At the HSE06-D3(BJ)//r2SCAN+rVV10 level, the reaction [C2H3O2]* + HfI4 → I* + [C2H3O2]HfI3 at a full inhibitor layer of acetic acid (bound by AcOH + NH2* → C2H3O2* + NH3; 4.3 per nm²) on amorphous Si3N4 surface with 4.3 NH2 nm⁻² and 4.3 NH nm⁻² (1.16 nm² surface unit cell) (remark: not checked against measurements; its edge-sharing tetrahedra may be unusually reactive; one patch of a glass that a learned potential made; the slab has a lower form) shows a ΔE‡ relative to the separated reactants of 1.24 eV, an activation barrier from the adsorbed state of 2.85 eV, a reaction energy to the adsorbed products, relative to the separated reactants of -0.05 eV and an E(separated products) − E(separated reactants) of 0.24 eV.
According to ωB97M-V//ωB97X-D3(BJ), the insertion channel of the gas-phase SiH2 + AlF3 reaction leading to Al(SiH2F)F2 has a ratio of the Eckart tunneling-corrected to the uncorrected rate constant for the highest TS at 100 °C of 1, a ratio of the Eckart tunneling-corrected to the uncorrected rate constant for the highest TS at 200 °C of 1, a ratio of the Eckart tunneling-corrected to the uncorrected rate constant for the highest TS at 300 °C of 1 and a ratio of the Eckart tunneling-corrected to the uncorrected rate constant for the highest TS at 400 °C of 1.
According to GGA-PBEsol, a single Mn adatom on Mo(110) (remark: the same calculation in r2SCAN+rVV10 missed its lab check on barriers) has a hopping barrier along the easiest diffusion direction of 0.310 eV.
At the rev-vdW-DF2 level, subsurface interstitial S under the Rh(111) surface (1.8 S atoms/nm², most stable site 2.15 to 4.3 Å deep) (remark: this method missed its lab check on pure metals) shows an E_abs (S reference: H2S(g) − H2(g), exothermic if < 0) of 2.05 eV and an energy relative to adsorbed S of 4.48 eV.